First-principles data

Hexanethiol adsorbed on bare Cu(111) (0.88 nm² cell) was studied in r2SCAN+rVV10 (remark: crowded by its periodic images), where its d_min(S_molecule–Cu_surface) equals 2.31 Å and its total Bader charge of the adsorbed molecule equals 0.02 e.